Within HSE, interstitial Pd in rhombohedral Sb2Te3 in R-3m is found to have a shortest Pd–Te bond length, q = 0 of 2.84 Å.